Within r2SCAN and HSE06, Ag2CuAuF6 (P-1, No. 2) is found to have a wavenumber of the highest-lying longitudinal polar phonon of 550 cm-1.
wolframite-type NiMoO4 (P2/c) was studied in PBEsol+U, where its wavenumber of the highest-lying longitudinal polar phonon equals 873 cm-1.